According to HISS, oxygen vacancy near the a-Al2O3/a-SiO2 interface (a-SiO2 side, 1.4 Å from interface 2, local coordination 1 Al + 1 Si) (remark: one site in one model; shallow levels aren't counted) has a q(E_F = E_VBM), a-Al2O3 of 2 e and a q at E_F = E_CBM of amorphous Al2O3 of 0.00 e.